Compound	Space group	System	Method	Remark	Result
hydroxylated rutile-SnO₂(110) carrying 4.7 terminal OH nm⁻² and 4.7 bridging OH nm⁻²	-	reaction O-H* + Hf(NMe2)4 → O-Hf(NMe2)3* + HNMe2 (first ligand exchange), 1.29 nm² surface cell	HSE06-D3(BJ)//r2SCAN+rVV10	not checked against measurements; charge probably enters the slab's conduction band, so it's sensitive to the k-mesh and method; sensitive to the slab's thickness	energy change on going from the separated reactants to the separated products -1.91 eV; desorption energy of the gaseous product 0.33 eV
monoclinic HfO2	P21/c	Ca on Hf's site next to interstitial F, net spin 1 μB at charge -2 and 0 μB at charge -3, in a metastable form at charge -2	HISS	one charge is never the lowest (negative U); such values missed their lab check	classical (Franck-Condon) emission energy for radiative electron capture at charge -2 2.37 eV; vertical optical transition energy for electron ionization at q = -3 5.85 eV
amorphous indium gallium zinc oxide with an atomic ratio of In:Ga:Zn = 2:3:1	-	O atom (bonded to 1 In and 2 Ga; 3.86 Å from the defect) at interstitial H (charge +1; as a hydroxyl; nearest metals Zn at 2.3 Å, Zn at 2.4 Å, Ga at 2.4 Å, Ga at 2.5 Å and In at 3.0 Å)	HSE06 on r2SCAN geometries	such values missed their lab check; a learned potential made the glass	NQCC C_Q for ¹⁷O 4.22 MHz
beta-Si₃N₄ (0001) (clean surface)	-	C atom (bonded to O and Mo, and to N of the surface; one of 2 alike) of intact adsorbed Mo(CO)6, 0.67 nm⁻² coverage	HSE06 ΔSCF on r2SCAN+rVV10 geometries	its lab check passed, but had no case like this; the surface is metastable, as it has a lower form; at best metastable, as a reacted form is lower; less sure, as electrons probably drifted into a level that the hole pulls down	C 1s BE (vs. E_vac of the adsorbate-free surface, one-point calibration to experiment) 292.81 eV
1H-MoS₂ monolayer (free-standing) with one upper-face S replaced by O, plus one Se atom	-	-	rev-vdW-DF2 on r2SCAN+rVV10 geometries	barely checked against measurements	atomic binding energy at the strongest binding site (free-atom reference, exothermic positive) 1.62 eV; ΔE_trap at the deepest site (relative to a pristine-sheet adatom, negative if trapped) 0.02 eV
an O vacancy near the interface of Al2O3 on In0.5Ga0.5As(110)	-	0.8 Å into the amorphous Al2O3 from interface 2, the lower (110) face of In0.5Ga0.5As against Al2O3, at a site bonded to 2 Al + 1 Ga	HSE06	one site in one model	net spin magnetic moment in charge state -1 1 μB; shortest Al-Ga distance across the vacancy in charge state -1 2.55 Å; largest Hirshfeld-projected spin on any one atom, an Al atom, charge state -1 0.33 μB
hexagonal La2O3	P-3m1	Ge on La's site next to N on O's site, charge +2, on the O site with 4 La at 2.37 to 2.45 Å, atom: O with 1 N at 1.52 Å and 5 La at 2.65 to 2.90 Å, 1.5 Å from the defect	PBEsol ΔSCF on r2SCAN geometries	such values missed their lab check	ΔEB(O 1s) relative to the same site in the perfect lattice 2.45 eV; O 1s XPS chemical shift vs. the mean of all oxygen sites in the defect-free crystal 2.18 eV
reaction Mo(CH2CHCH2)Cp(CO)2* → MoCp(CO)2* + CH2CHCH2* on Mo(321) precovered with 10.8 NH per nm²	-	surface cell area 1.67 nm²	rev-vdW-DF2	this method missed its lab check on clean surfaces' barriers; only an estimate, as no saddle converged	transition-state level on the energy profile, with the gas-phase reactant as zero 0.61 eV